Computed values

compound; space group; theory; V/N [Å³/atom]
CoGe2; I4/mcm; DFT-r2SCAN; 14
NiLaC2; Amm2; DFT-r2SCAN; 14
Mn2Nd2O7; Fd-3m; DFT-r2SCAN; 12
CoNdSi; P4/nmm; DFT-r2SCAN; 20
Bi2AgTe4; C2/m; r2SCAN+rVV10; 32
Al4SbSiTe3; P3m1; r2SCAN+D4; 30
Mo9Hf3N16; P2/m; DFT-r2SCAN; 11
NaSnP; P63mc; r2SCAN+rVV10; 26
Cu11Au7Si2; Cm; DFT-r2SCAN; 14
CsBiO(SO4); P-1; DFT-r2SCAN; 18
Ge2SiO6; P4_2/mnm; DFT-HSE06; 9
Cu3YBa2O6; P4/mmm; DFT-r2SCAN; 15